Computed values

Formula; Symmetry; Case; Method; Remark; Result
spinel MnGa2O4; -; (110)-oriented surface, top layer a half-occupied layer of Ga, then O; r2SCAN+U; -; "occupied surface-state energy referenced to the valence band top 1.09 eV; depth of empty surface states below the conduction band minimum 0.54 eV; mean of the two principal surface stresses (tension positive) 2.2 N/m"
CuPt-ordered In2AsP; -; V_As defect; r2SCAN+rVV10 with HSE06 band edges; -; "E(+/0) - E_VBM 0.58 eV; E_CBM - E(+/0) 0.25 eV; E(0/-) - E_VBM 0.62 eV; E_CBM - E(0/-) 0.21 eV"
BaPr2Sc2O7; No. 136; Tb_Pr defect, Δμ at the growth limit of lowest defect ΔH_f; r2SCAN with HSE06 band edges; further charges may be stable; charge-state 0 formation energy (E_F at the VB maximum) 0.12 eV
Sc3InO; No. 221; (110)-oriented surface, top layer a half-occupied layer of Sc, then ScInO; r2SCAN; -; surface energy γ 1.41 J m⁻²